Relaxed structures from a DFT study of AlI3 adsorbed on Al/Ir-terminated IrAl(110) precovered with 15.6 Ir per nm²

They can include metastable forms and reference structures, such as a clean host or a free molecule. Learned potentials proposed many of the starting structures, and made any amorphous part.

A slab (Al33I3Ir48), relaxed in rev-vdW-DF2 with the first 32 atoms held:
84
Lattice="10.4141 0 0 -3.4714 9.8185 0 0 0 25" pbc="T T F"
Ir 0.868 1.227 6
Al 3.471 1.227 6
Ir 6.075 1.227 6
Al 8.678 1.227 6
Al 0 3.682 6
Ir 2.603 3.682 6
Al 5.207 3.682 6
Ir 7.81 3.682 6
Ir -0.868 6.136 6
Al 1.736 6.136 6
Ir 4.339 6.136 6
Al 6.943 6.136 6
Al -1.736 8.591 6
Ir 0.868 8.591 6
Al 3.471 8.591 6
Ir 6.075 8.591 6
Al 0 0 8.126
Ir 2.603 0 8.126
Al 5.207 0 8.126
Ir 7.81 0 8.126
Ir -0.868 2.455 8.126
Al 1.736 2.455 8.126
Ir 4.339 2.455 8.126
Al 6.943 2.455 8.126
Al -1.736 4.909 8.126
Ir 0.868 4.909 8.126
Al 3.471 4.909 8.126
Ir 6.075 4.909 8.126
Ir -2.603 7.364 8.126
Al 0 7.364 8.126
Ir 2.603 7.364 8.126
Al 5.207 7.364 8.126
Ir 0.853 1.232 10.211
Ir 6.058 1.232 10.242
Ir -0.859 6.133 10.244
Al 6.959 6.123 10.223
Al 1.764 6.157 10.235
Al -1.757 8.562 10.206
Ir 0.845 8.593 10.224
Al 3.457 8.573 10.227
Ir 6.055 8.579 10.21
Al 8.678 1.243 10.263
Al 3.487 1.263 10.276
Al 0.011 3.675 10.272
Ir 2.628 3.695 10.262
Al 5.225 3.67 10.281
Ir 7.83 3.676 10.268
Ir 4.357 6.128 10.254
Ir 2.461 0.006 12.239
Ir 7.712 0.011 12.27
Ir 6.13 4.923 12.313
Ir 0.904 4.964 12.273
Ir 7.755 7.341 12.299
Ir 2.596 7.362 12.332
Al 1.595 9.758 12.341
Al 6.806 9.76 12.318
Ir -0.827 2.468 12.405
Al 1.831 2.466 12.391
Al -0.031 7.376 12.447
Ir 4.418 2.496 12.454
Al 7.048 2.488 12.545
Al -1.65 4.876 12.512
Al 3.561 4.897 12.534
Al 5.15 7.384 12.46
Ir 6.097 0.941 14.334
Ir 0.929 0.964 14.274
Ir 6.467 8.316 14.437
Ir 3.517 0.805 14.528
Ir 1.217 3.614 14.48
Ir -0.084 5.926 14.549
Ir 5.107 5.974 14.55
Ir 1.293 8.319 14.47
Ir -1.308 8.369 14.488
Ir 8.804 0.821 14.576
Ir 2.54 5.899 14.567
Ir 7.763 5.87 14.558
Ir 6.338 3.673 14.669
Ir 3.891 8.459 14.825
Ir 3.679 3.444 14.907
Ir 9.051 3.536 14.866
Al 7.465 1.986 16.287
I 4.978 3.45 17.222
I 3.481 9.241 17.354
I 9.026 3.627 17.667

A slab (Al33I3Ir48), relaxed in rev-vdW-DF2 with the first 32 atoms held:
84
Lattice="10.4141 0 0 -3.4714 9.8185 0 0 0 25" pbc="T T F"
Ir 0.868 1.227 6
Al 3.471 1.227 6
Ir 6.075 1.227 6
Al 8.678 1.227 6
Al 0 3.682 6
Ir 2.603 3.682 6
Al 5.207 3.682 6
Ir 7.81 3.682 6
Ir -0.868 6.136 6
Al 1.736 6.136 6
Ir 4.339 6.136 6
Al 6.943 6.136 6
Al -1.736 8.591 6
Ir 0.868 8.591 6
Al 3.471 8.591 6
Ir 6.075 8.591 6
Al 0 0 8.126
Ir 2.603 0 8.126
Al 5.207 0 8.126
Ir 7.81 0 8.126
Ir -0.868 2.455 8.126
Al 1.736 2.455 8.126
Ir 4.339 2.455 8.126
Al 6.943 2.455 8.126
Al -1.736 4.909 8.126
Ir 0.868 4.909 8.126
Al 3.471 4.909 8.126
Ir 6.075 4.909 8.126
Ir -2.603 7.364 8.126
Al 0 7.364 8.126
Ir 2.603 7.364 8.126
Al 5.207 7.364 8.126
Ir 0.858 1.248 10.241
Ir 6.07 1.226 10.23
Ir -0.864 6.135 10.245
Al 1.758 6.145 10.214
Ir 4.352 6.133 10.246
Al 6.96 6.141 10.229
Al -1.752 8.588 10.196
Ir 0.841 8.594 10.221
Al 3.45 8.569 10.199
Ir 6.05 8.592 10.224
Al 3.487 1.25 10.297
Al 8.696 1.254 10.294
Al 0.013 3.669 10.286
Ir 2.623 3.68 10.263
Al 5.216 3.656 10.266
Ir 7.835 3.68 10.264
Ir 6.108 4.919 12.271
Ir 0.934 4.976 12.273
Ir 2.541 7.392 12.305
Ir 7.782 7.413 12.292
Ir -1.018 9.797 12.28
Ir 4.191 9.794 12.271
Al 7.074 2.437 12.412
Ir 4.436 2.472 12.448
Al 3.57 4.87 12.448
Al 5.185 7.348 12.438
Al -0.007 7.374 12.449
Al 1.545 9.746 12.403
Al 6.754 9.79 12.378
Ir -0.752 2.494 12.493
Al 1.868 2.454 12.474
Al -1.642 4.902 12.454
Ir 6.146 0.961 14.29
Ir 0.966 0.909 14.361
Ir 6.446 3.6 14.497
Ir 2.556 5.767 14.481
Ir 5.144 5.909 14.545
Ir 7.769 5.864 14.506
Ir -1.257 8.277 14.461
Ir 3.959 8.328 14.475
Ir 6.545 8.304 14.483
Ir 1.157 3.579 14.576
Ir -0.068 5.875 14.565
Ir 1.387 8.194 14.617
Ir 3.591 0.729 14.73
Ir 8.732 0.756 14.668
Ir 3.863 3.521 14.851
Ir 8.97 3.617 14.944
Al 2.215 2.142 16.251
I 8.944 1.939 16.992
I 0.985 9.463 17.022
I 3.73 3.73 17.717

A slab (Al33I3Ir48), relaxed in rev-vdW-DF2 with the first 32 atoms held:
84
Lattice="10.4141 0 0 -3.4714 9.8185 0 0 0 25" pbc="T T F"
Ir 0.868 1.227 6
Al 3.471 1.227 6
Ir 6.075 1.227 6
Al 8.678 1.227 6
Al 0 3.682 6
Ir 2.603 3.682 6
Al 5.207 3.682 6
Ir 7.81 3.682 6
Ir -0.868 6.136 6
Al 1.736 6.136 6
Ir 4.339 6.136 6
Al 6.943 6.136 6
Al -1.736 8.591 6
Ir 0.868 8.591 6
Al 3.471 8.591 6
Ir 6.075 8.591 6
Al 0 0 8.126
Ir 2.603 0 8.126
Al 5.207 0 8.126
Ir 7.81 0 8.126
Ir -0.868 2.455 8.126
Al 1.736 2.455 8.126
Ir 4.339 2.455 8.126
Al 6.943 2.455 8.126
Al -1.736 4.909 8.126
Ir 0.868 4.909 8.126
Al 3.471 4.909 8.126
Ir 6.075 4.909 8.126
Ir -2.603 7.364 8.126
Al 0 7.364 8.126
Ir 2.603 7.364 8.126
Al 5.207 7.364 8.126
Ir 0.88 1.218 10.238
Ir 6.081 1.231 10.22
Ir -0.859 6.133 10.239
Al 1.742 6.128 10.243
Ir 4.344 6.136 10.241
Al 6.956 6.139 10.238
Al -1.736 8.593 10.24
Ir 0.845 8.589 10.215
Al 3.466 8.593 10.213
Ir 6.051 8.595 10.217
Al 3.468 1.23 10.286
Al 8.68 1.241 10.262
Al 0.007 3.664 10.261
Ir 2.616 3.682 10.267
Al 5.216 3.672 10.264
Ir 7.814 3.687 10.262
Al 5.103 0 12.306
Ir 7.722 0.031 12.345
Ir -0.794 2.409 12.335
Ir 0.869 4.905 12.305
Ir 6.082 4.938 12.297
Ir 2.562 7.418 12.273
Ir 7.787 7.384 12.292
Al 6.835 9.765 12.337
Ir 4.427 2.441 12.356
Al -0.061 7.353 12.435
Al 5.151 7.375 12.423
Ir -0.934 9.815 12.423
Al 1.866 2.496 12.496
Al 7.059 2.482 12.503
Al -1.689 4.895 12.453
Al 3.51 4.939 12.466
Ir 6.065 0.987 14.341
Ir 0.823 1.091 14.305
Ir 6.393 8.348 14.393
Ir 1.176 8.429 14.353
Ir -0.164 5.923 14.541
Ir 5.047 5.941 14.528
Ir 7.668 5.882 14.52
Ir 3.706 3.637 14.614
Ir 6.345 3.635 14.601
Ir 8.936 3.565 14.625
Ir 1.163 3.696 14.639
Ir 2.466 5.992 14.555
Ir 3.789 8.359 14.557
Ir 8.644 0.82 14.795
Ir 3.458 0.923 14.835
Ir -1.418 8.323 14.768
Al 1.589 0.242 16.526
I 9.49 0.879 17.346
I 3.665 1.671 17.428
I -1.306 7.576 17.429

A slab (Al33I3Ir48), relaxed in rev-vdW-DF2 with the first 32 atoms held:
84
Lattice="10.4141 0 0 -3.4714 9.8185 0 0 0 25" pbc="T T F"
Ir 0.868 1.227 6
Al 3.471 1.227 6
Ir 6.075 1.227 6
Al 8.678 1.227 6
Al 0 3.682 6
Ir 2.603 3.682 6
Al 5.207 3.682 6
Ir 7.81 3.682 6
Ir -0.868 6.136 6
Al 1.736 6.136 6
Ir 4.339 6.136 6
Al 6.943 6.136 6
Al -1.736 8.591 6
Ir 0.868 8.591 6
Al 3.471 8.591 6
Ir 6.075 8.591 6
Al 0 0 8.126
Ir 2.603 0 8.126
Al 5.207 0 8.126
Ir 7.81 0 8.126
Ir -0.868 2.455 8.126
Al 1.736 2.455 8.126
Ir 4.339 2.455 8.126
Al 6.943 2.455 8.126
Al -1.736 4.909 8.126
Ir 0.868 4.909 8.126
Al 3.471 4.909 8.126
Ir 6.075 4.909 8.126
Ir -2.603 7.364 8.126
Al 0 7.364 8.126
Ir 2.603 7.364 8.126
Al 5.207 7.364 8.126
Ir 0.865 1.231 10.202
Al 3.474 1.241 10.247
Ir 6.075 1.234 10.221
Ir -0.843 6.135 10.243
Al 6.942 6.115 10.25
Al -1.746 8.581 10.198
Ir 0.855 8.58 10.233
Al 3.467 8.589 10.221
Ir 6.055 8.578 10.213
Al 8.679 1.22 10.25
Al 0.028 3.671 10.276
Ir 2.622 3.681 10.277
Al 5.232 3.683 10.259
Ir 7.829 3.667 10.255
Al 1.747 6.121 10.284
Ir 4.35 6.136 10.267
Ir 2.478 0.031 12.245
Ir 7.728 0.002 12.303
Ir -0.8 2.369 12.348
Ir 4.435 2.433 12.347
Al -1.699 4.953 12.331
Ir 2.612 7.444 12.338
Ir 7.781 7.392 12.256
Al 6.83 9.768 12.345
Ir 6.127 4.847 12.373
Ir 0.895 4.861 12.395
Al 3.542 4.915 12.428
Al 1.627 9.812 12.357
Al -0.001 7.39 12.466
Al 5.213 7.361 12.484
Al 1.86 2.534 12.597
Al 7.08 2.503 12.558
Ir 0.963 0.991 14.32
Ir 6.161 1.048 14.34
Ir 3.567 0.918 14.503
Ir -1.201 3.773 14.522
Ir 2.695 5.916 14.548
Ir 7.892 5.981 14.519
Ir -1.22 8.435 14.527
Ir 6.589 8.375 14.456
Ir 1.342 8.459 14.48
Ir 3.931 3.597 14.615
Ir 5.236 5.937 14.611
Ir 0.037 6.066 14.617
Ir 3.902 8.295 14.572
Ir 8.781 0.965 14.722
Ir 6.583 3.729 14.813
Ir 1.351 3.737 14.886
Al 8.904 2.546 16.543
I 5.232 9.093 16.802
I 0.967 2.921 17.478
I 6.657 3.212 17.621

A slab (Al33I3Ir48), relaxed in rev-vdW-DF2 with the first 32 atoms held:
84
Lattice="10.4141 0 0 -3.4714 9.8185 0 0 0 25" pbc="T T F"
Ir 0.868 1.227 6
Al 3.471 1.227 6
Ir 6.075 1.227 6
Al 8.678 1.227 6
Al 0 3.682 6
Ir 2.603 3.682 6
Al 5.207 3.682 6
Ir 7.81 3.682 6
Ir -0.868 6.136 6
Al 1.736 6.136 6
Ir 4.339 6.136 6
Al 6.943 6.136 6
Al -1.736 8.591 6
Ir 0.868 8.591 6
Al 3.471 8.591 6
Ir 6.075 8.591 6
Al 0 0 8.126
Ir 2.603 0 8.126
Al 5.207 0 8.126
Ir 7.81 0 8.126
Ir -0.868 2.455 8.126
Al 1.736 2.455 8.126
Ir 4.339 2.455 8.126
Al 6.943 2.455 8.126
Al -1.736 4.909 8.126
Ir 0.868 4.909 8.126
Al 3.471 4.909 8.126
Ir 6.075 4.909 8.126
Ir -2.603 7.364 8.126
Al 0 7.364 8.126
Ir 2.603 7.364 8.126
Al 5.207 7.364 8.126
Ir 0.857 1.232 10.227
Ir 6.071 1.243 10.224
Al 5.23 3.686 10.248
Ir 4.339 6.143 10.249
Al 6.958 6.148 10.219
Al -1.767 8.558 10.178
Ir 0.847 8.582 10.222
Al 3.448 8.582 10.197
Ir 6.039 8.596 10.222
Al 3.483 1.254 10.299
Al 8.702 1.251 10.294
Al 0.028 3.657 10.282
Ir 2.631 3.677 10.273
Ir 7.844 3.687 10.263
Ir -0.856 6.126 10.261
Al 1.748 6.125 10.252
Ir -1.052 9.756 12.213
Ir 0.919 4.877 12.338
Ir 6.12 4.962 12.272
Ir 2.566 7.414 12.314
Ir 7.736 7.392 12.302
Ir 4.187 9.791 12.277
Al 7.11 2.444 12.418
Ir 4.506 2.552 12.427
Al 1.548 9.803 12.358
Al 6.741 9.758 12.414
Ir -0.755 2.456 12.463
Al 1.91 2.465 12.534
Al -1.637 4.887 12.463
Al 3.554 4.9 12.481
Al -0.017 7.336 12.459
Al 5.191 7.363 12.465
Ir 0.995 0.913 14.319
Ir 6.174 0.955 14.312
Ir 3.595 0.824 14.432
Ir 6.423 3.589 14.485
Ir 2.582 5.866 14.526
Ir 7.768 5.883 14.495
Ir 1.349 8.326 14.502
Ir 3.948 8.316 14.48
Ir -1.223 8.375 14.475
Ir -0.07 5.927 14.584
Ir 5.139 5.877 14.567
Ir 6.59 8.279 14.596
Ir 8.759 0.806 14.702
Ir 1.24 3.643 14.713
Ir 3.85 3.488 14.84
Ir 8.943 3.58 14.799
Al -0.078 2.131 16.291
I 5.854 9.412 17.072
I 2.422 3.282 17.215
I 8.774 3.802 17.649

A slab (Al33I3Ir48), relaxed in rev-vdW-DF2 with the first 32 atoms held:
84
Lattice="10.4141 0 0 -3.4714 9.8185 0 0 0 25" pbc="T T F"
Ir 0.868 1.227 6
Al 3.471 1.227 6
Ir 6.075 1.227 6
Al 8.678 1.227 6
Al 0 3.682 6
Ir 2.603 3.682 6
Al 5.207 3.682 6
Ir 7.81 3.682 6
Ir -0.868 6.136 6
Al 1.736 6.136 6
Ir 4.339 6.136 6
Al 6.943 6.136 6
Al -1.736 8.591 6
Ir 0.868 8.591 6
Al 3.471 8.591 6
Ir 6.075 8.591 6
Al 0 0 8.126
Ir 2.603 0 8.126
Al 5.207 0 8.126
Ir 7.81 0 8.126
Ir -0.868 2.455 8.126
Al 1.736 2.455 8.126
Ir 4.339 2.455 8.126
Al 6.943 2.455 8.126
Al -1.736 4.909 8.126
Ir 0.868 4.909 8.126
Al 3.471 4.909 8.126
Ir 6.075 4.909 8.126
Ir -2.603 7.364 8.126
Al 0 7.364 8.126
Ir 2.603 7.364 8.126
Al 5.207 7.364 8.126
Ir 0.862 1.245 10.237
Ir 6.069 1.231 10.213
Al 1.755 6.138 10.217
Ir 4.364 6.127 10.246
Al -1.758 8.597 10.218
Ir 0.829 8.59 10.225
Al 3.445 8.558 10.168
Ir 6.047 8.599 10.228
Al 3.477 1.239 10.281
Al 8.696 1.25 10.298
Al 0.026 3.679 10.254
Ir 2.629 3.673 10.257
Al 5.229 3.653 10.266
Ir 7.84 3.681 10.273
Ir -0.868 6.139 10.258
Al 6.961 6.14 10.254
Ir 4.14 9.756 12.227
Ir 2.463 0.021 12.318
Ir 6.109 4.886 12.309
Ir 0.941 4.952 12.267
Ir 2.549 7.396 12.286
Ir 7.76 7.44 12.307
Ir 4.438 2.4 12.399
Ir -0.695 2.507 12.428
Al 3.571 4.869 12.387
Al 5.212 7.335 12.449
Al 1.538 9.722 12.413
Al 6.763 9.806 12.423
Al 7.106 2.448 12.453
Al 1.883 2.461 12.539
Al -1.638 4.924 12.466
Al -0.008 7.369 12.459
Ir 6.172 0.974 14.273
Ir 2.586 5.78 14.447
Ir 4.001 8.33 14.425
Ir 1.028 0.863 14.476
Ir 8.749 0.872 14.46
Ir 7.791 5.896 14.528
Ir -1.196 8.285 14.486
Ir 6.479 3.623 14.595
Ir -0.037 5.893 14.568
Ir 5.165 5.902 14.594
Ir 1.443 8.214 14.617
Ir 6.603 8.331 14.573
Ir 1.193 3.601 14.651
Ir 3.895 3.581 14.722
Ir 9.019 3.6 14.702
Ir 3.639 0.741 14.79
Al 2.44 2.289 16.323
I 9.866 0.333 16.791
I 1.108 9.43 17.012
I 2.352 2.539 18.813
